At the ωB97X-D3(BJ) level, the gas-phase abstraction Rh(C2H4)2(acac) + CH3 → Rh(CH3C(O)CHC(CH2)O)(C2H4)2 + CH4 (acac: acetylacetonate) shows a reaction entropy at 298 K and 1 bar of -6.9 J/(mol K) and a zero-point contribution to the reaction enthalpy of 4.9 kJ/mol. According to HSE06 on r²SCAN geometries, an H atom (neighbours Ga at 1.56 Å (which has 4 O); nearest O at 2.82 and 2.83 Å) at an O vacancy holding one H (charge 0; as H on metal; the missing O was bonded to 2 Ga and 1 Zn; nearest metals Ga at 1.9 Å, Zn at 2.5 Å, Ga at 2.9 Å, Ga at 3.0 Å and In at 3.6 Å) in InGaZnO4 with an amorphous structure (remark: not checked against measurements; a learned potential made the glass; this form is never the stable one in HSE06) has an isotropic ¹H hyperfine coupling of 3 MHz, a principal ¹H hyperfine value (smallest in size) of 1.5 MHz, a principal ¹H hyperfine value (middle in size) of 1.8 MHz and a principal ¹H hyperfine value (largest in size) of 5.7 MHz. At the PBE0-D3(BJ)//ωB97X-D3(BJ) level, the gas-phase dissociative ionization e⁻ + AcOtBu → (CH3)3COC(O)CH2⁺ (rearranged) + H + 2 e⁻ (parent molecule: tert-butyl acetate) shows a thermochemical threshold energy at 0 K of 11.90 eV. At the transition-state theory on HSE06-D3(BJ)//r²SCAN+rVV10 with a ωB97M-V cluster correction level, the etch step (*O)Si(OH)3 + H2O(g) → *OH + Si(OH)4(g) (H2O breaking the last Si-O back bond, with a neighbouring group of the surface as the proton's relay; once the site has reacted with 2 H2O) on α-cristobalite SiO2(101) with 4.9 single silanols per nm² (1.63 nm² cell) (remark: r2SCAN+rVV10 missed its lab check on barriers) shows a log10 of the rate of crossing the barrier in s⁻¹ (from the gas at 1 Torr, per free site, 25 °C) of -16.7, a log10 of the rate of crossing the barrier in s⁻¹ (from the gas at 1 Torr, per free site, 250 °C) of -9.3, a log10 of the rate of crossing the barrier in s⁻¹ (from the gas at 1 Torr, per free site, 600 °C) of -5.2, a log10 of the rate constant of crossing the barrier in s⁻¹ (from the adsorbed state, 25 °C) of -15.8, a log10 of the rate constant of crossing the barrier in s⁻¹ (from the adsorbed state, 250 °C) of -4.0 and a log10 of the rate constant of crossing the barrier in s⁻¹ (from the adsorbed state, 600 °C) of 2.3. According to harmonic transition-state theory on RPBE//rev-vdW-DF2, the reaction C2* → 2 C* on Si/Ti-terminated C54-TiSi2(131) (axes a < b < c) (remark: the saddle has no imaginary mode on a rigid slab; the surface itself rearranges; a much lower path may exist) has a log10 of the forward rate constant in s⁻¹ (200 °C) of -5.1, a log10 of the forward rate constant in s⁻¹ (300 °C) of -1.9 and a log10 of the forward rate constant in s⁻¹ (400 °C) of 0.4. At the rev-vdW-DF2//r²SCAN+rVV10 level, the reaction Ga* + 3 F* + 2 Ga(NMe2)3(g) → Ga vacancy + 3 GaF(NMe2)2(g) at a top Ga atom (originally bonded to 3 F and 2 O) on fluorine-passivated β-Ga2O3(010) with 11.6 fluorine atoms per nm² (1.37 nm² cell) (remark: r2SCAN+rVV10 missed its lab check on which materials etch; the surface is metastable, as it has a lower form) shows an overall reaction energy per atom removed of 3.28 eV. According to RPBE//rev-vdW-DF2, CH2C(O)O adsorbed on the Ni (111) facet (remark: the same calculation in rev-vdW-DF2 missed its lab check) has a formation energy (against CH4(g), H2O(g) and H2(g)) of 3.98 eV. According to harmonic transition-state theory on RPBE//rev-vdW-DF2, *CH3N → *CH2N + *H over Mo(111) has a log10 of the forward rate constant in s⁻¹ (200 °C) of 8.0, a log10 of the forward rate constant in s⁻¹ (300 °C) of 8.7, a log10 of the forward rate constant in s⁻¹ (400 °C) of 9.2 and a log10 of the backward rate constant in s⁻¹ (300 °C, per site at unit coverages) of 6.3. At the LAK level, LaRh3Ga2 (P6/mmm, No. 191) (r2SCAN structure) shows a ballistic conductance per area (across the (0001) plane) of 1.03 ×10¹⁵ S/m², a ballistic conductance per area (across the (10-10) plane) of 0.383 ×10¹⁵ S/m², a ballistic conductance per area (across the (11-20) plane) of 0.379 ×10¹⁵ S/m² and a ballistic conductance per area (across the (10-11) plane) of 0.895 ×10¹⁵ S/m². According to r²SCAN+rVV10, a short-circuited W(110)/HfO2(001)/W(110) capacitor with a polar Pca2_1 film (8 cation planes thick, bcc W strained to fit the film, abrupt single-domain model, polarization counted from cubic fluorite) (remark: this method missed its lab check; includes any change in the interface's bonding) has a change in the electron barrier on polarization switching (pointing away from the electrode minus toward it) of -0.29 eV, a change in the electron barrier on polarization switching (pointing away from the electrode minus toward it, scaled to a thick film) of -0.26 eV and an effective screening length of -0.021 Å. At the r²SCAN+rVV10 on rescaled r²SCAN geometries level, S trapped at a vacancy of Al in RuAl (Pm-3m) (S next to 8 Ru and 6 Al) (remark: not checked against measurements; the lone vacancy reconstructs, with one Ru atom moved from its own site to a site of Al) shows a binding energy of interstitial S to the vacancy (positive if they attract, without zero-point energy) of 5.45 eV and a binding energy of interstitial S to the vacancy (positive if they attract, with zero-point energy from r2SCAN) of 5.50 eV. According to RPBE ΔSCF on r²SCAN+rVV10 geometries, a C atom (in C4H10AlO; bonded to H, O and 2 C) of reacted AlMe2(OiPr) (split into C4H10AlO (on Ni and Si) and CH3 (on Si)) on clean (010) face of orthorhombic NiSi (Pnma, shortest axis b) (coverage 0.44 per nm²) (remark: not checked against measurements; the thin slab distorts; the surface is metastable, as it has a lower form; other products may be lower) has a core-level C 1s binding-energy shift (relative to C bonded to H, O and 2 C in gaseous AlMe2(OiPr), after adding the adsorbate-free surface's work function) of -0.50 eV. According to transition-state theory on optB88-vdW//r²SCAN+rVV10, MoO2Cl2 adsorbed on amorphous HfO2 with 6.7 OH per nm² (1.19 nm² cell) (remark: not checked against measurements; one patch of a glass that a learned potential made) has a Arrhenius activation energy of molecular desorption (250 °C) of 1.59 eV, a log10 of the rate constant of molecular desorption in s⁻¹ (150 °C) of -0.6, a log10 of the rate constant of molecular desorption in s⁻¹ (250 °C) of 3.0, a log10 of the rate constant of molecular desorption in s⁻¹ (350 °C) of 5.5 and a log10 of the rate constant of molecular desorption in s⁻¹ (450 °C) of 7.2. According to r²SCAN+rVV10//rev-vdW-DF2, the reaction SiF2CH3* → SiFCH3* + F* on Si-terminated NiSi2(111) (remark: the same calculation in rev-vdW-DF2 missed its lab check) has an activation barrier from the adsorbed reactant of 0.98 eV. According to r²SCAN+rVV10, rock salt Al0.67Sc0.33N with Ca on 2.08% of the cation sites and O on 2.08% of the anion sites (stress-free, one quasi-random Al31Sc16CaN47O cell) (remark: not checked against measurements) has a lattice constant a of 4.232 Å. At the r²SCAN+rVV10//rev-vdW-DF2 level, CNH(ads) on IrSi(011) (b < a < c setting) with outermost Si layer (remark: the same calculation in rev-vdW-DF2 missed its lab check) shows a formation energy (against CH4(g), NH3(g) and H2(g)) of 1.88 eV. At the r2SCAN level, off-center substitutional Si at the Y site in YSi (Cmcm, No. 63) shows a relaxation volume (192-site supercell) of -1.7 Å³, a distance from the defect atom to the nearest Si atom of 2.50 Å, a displacement of the Si defect atom from the center of its site of 0.87 Å and a Bader charge of the Si defect atom of -0.39 e. According to HSE06, a Ge dangling bond (backed by two Si and one Ge) near the interface of SiO2 on relaxed Si0.25Ge0.75(001) (1.4 Å into the Si0.25Ge0.75 from interface 1, total charge +1, reaction: Ge-H + H on an anion → bare Ge + H2) (remark: one path at one site in one model; this method missed its lab check) has an energy of the transition state relative to the neutral dangling bond alone, H2 in the gas and a hole at the valence edge of Si0.25Ge0.75 of 0.59 eV and an energy of the final state relative to the neutral dangling bond alone, H2 in the gas and a hole at the valence edge of Si0.25Ge0.75 of 0.17 eV. According to r²SCAN on r²SCAN+rVV10 geometries, an S atom (bonded to 3 Ir of the surface) of reacted COS (split into CO (on Ir) and S (on Ir)) on bare Ir(111) (coverage 0.98 per nm²) (remark: other products may be lower) has a Bader charge of S (ground state) of -0.22 e, a Bader charge of S (with the core hole, counting its charge) of -0.30 e and an adsorbate's gain of Bader electrons with the core hole (which overstates the charge transfer) of 1.09. According to r²SCAN+rVV10, the etch step *SnF + HCl(g) → *SnF-Cl + H (on 1 F) (HCl splitting its H-Cl bond) on fluorinated rutile SnO2(110) surface with 4.7 terminal and 4.7 bridging F atoms per nm² (1.29 nm² cell) (remark: not checked against measurements; sensitive to the slab's thickness) has an adsorption energy before reaction (negative if bound) of -0.34 eV. According to HSE06, isolated nitrogen adatom on an unsupported 2H-MoSe2 monolayer (remark: the same atoms are lower as another defect; such sites, shapes and spins missed their lab check) has a distance from the N atom to its nearest neighbour, Se (charge +1) of 1.74 Å, a height of the N atom above the sheet's outer atomic plane (charge +1) of 0.29 Å, a Bader charge of the N atom (charge +1) of -0.97 e, a net spin moment (charge 0) of 1 μB, a distance from the N atom to its nearest neighbour, Se (charge 0) of 1.76 Å and a height of the N atom above the sheet's outer atomic plane (charge 0) of 0.36 Å. According to ωB97M-V//ωB97X-D3(BJ), gaseous c-C4H2F6 (name: 1,1,2,2,3,3-hexafluorocyclobutane) (remark: not checked against measurements; the ion is at best metastable) has an adiabatic electron affinity (the anion is much stretched) of -0.30 eV and an anion vertical detachment energy (the anion is much stretched) of 2.69 eV. According to ωB97M-V//ωB97X-D3(BJ), gaseous W(CO)2(NH3) (name: amminedicarbonyltungsten) (remark: spin-contaminated) has a change in the anion's energy on relaxing from the neutral's geometry of 0.02 eV. According to HISS, O-deficient site (V_O) with added N close to the a-HfO2/a-In2O3 interface (1.0 Å into the amorphous HfO2 from interface 1) (remark: one site in one model; a metastable level in HSE06; the same calculation in HSE06 missed its lab check) has a transition level above valence band of amorphous In2O3 (+1/0) of 2.10 eV and a transition level above valence band of amorphous In2O3 (0/-1) of 2.08 eV. According to LDA, wurtzite AlN with 12.5% Be and 12.5% Si on the cation sublattice (stress-free, one quasi-random Al36Be6Si6N48 cell, lowest unconstrained path found for polarization reversal in 48 formula units) (remark: not checked against measurements) has a switching barrier of 79.4 meV per formula unit. At the PBEsol level, scandium-doped ZrO2 in the polar Pca2_1 phase, Sc on 6.25% of cation sites with compensating V_O on 1.56% of O sites (clamped to the polar phase's (001) plane at +3% biaxial strain, in its own lowest orientation, one quasi-random Zr30Sc2O63 cell) (remark: not checked against measurements) shows a theoretical band gap (counting any defect levels) of 3.5 eV. At the r²SCAN+rVV10 on rescaled rev-vdW-DF2 geometries level, a substitutional B atom in the top layer of W(110) (remark: the same calculation in rev-vdW-DF2 missed its lab check on pure metals) shows a substitution energy (B taken from gaseous BH3 minus 3/2 H2, W returned to solid W) of 0.01 eV and a segregation energy (from the like site 4.4 Å deep, negative if this site is favored) of -1.84 eV. At the r²SCAN + T-matrix and Boltzmann transport level, interstitial Al in 4H-SiC (P63mc) (4H polytype, charge +3, no free-carrier scattering, 1e20 defects/cm³, averaged over directions) (remark: this method missed its lab check on dopants that give free carriers; the defect's scattering is probably a little low) shows a lattice thermal conductivity at 300 K (with only the defect's force-constant change, as if it had no mass) of 293 W/(m K). At the BEEF-vdW + harmonic transition-state theory on rescaled rev-vdW-DF2 geometries and vibrations level, inward migration of H at the Al3Ta(110) surface with Al termination (the most weakly bound atom of an adsorbed layer of 10.0 H atoms/nm² (7 per cell), with the others left on the surface, from its most stable site up to 2.15 Å deep to that 2.15 to 5 Å deep, no tunneling) (remark: not checked against measurements; a lower route may have been missed) shows a log10 of the rate constant in s⁻¹ (200 °C) of 2.6, a log10 of the rate constant in s⁻¹ (300 °C) of 4.5 and a log10 of the rate constant in s⁻¹ (400 °C) of 5.8. At the transition-state theory on rev-vdW-DF2//r²SCAN+rVV10 (no better than guessing on published processes) level, the initial uptake of tetrakis(tert-butoxo)hafnium with no inhibitor on clean Cu(111) vs. amorphous TiO2 with 4.1 OH/nm² (precursor at 10 Pa) (remark: this method missed its lab check on sticking probabilities; first steps on ideal surfaces, not a film's selectivity; one patch of a glass that a learned potential made; this approach missed its lab check on selectivity; uptake on TiO2 may be too high) shows a log10 of the uptake rate on Cu(111) over that on TiO2 (150 °C) of -5.1. At the PBE0-D3(BJ)//ωB97X-D3(BJ) level, gaseous SiF3(NHtBu) (name: (tert-butylamino)trifluorosilane) (remark: not checked against measurements; the ion is at best metastable; a dipole-bound anion wouldn't show in this basis) shows an adiabatic electron affinity of -0.73 eV. At the PBE0-D3(BJ)//ωB97X-D3(BJ) level, the gas-phase ion-pair formation e⁻ + WCl3Br → WCl2Br⁺ + Cl⁻ + e⁻ (remark: not checked against measurements; a ground state's spin is unsure) shows a thermochemical threshold energy at 0 K of 8.47 eV.